- trigonal In2PtMg6 in P31m, zinc replacing platinum (Zn_Pt), 1 of 6 replaced: GGA-PBEsol energy of substitution 1.65 eV